PbCaFeTaO₆ in F4̄3m, No. 216, pressurized to 12 GPa
functional: LAK
magnetization M: 0.2 Bohr magnetons per atom

GaAl₂B₃N₆ in Cm, No. 8, [010] axis strained uniaxially by +0.75%
functional: vdW-DF-C09
atomic volume: 9 A^3/atom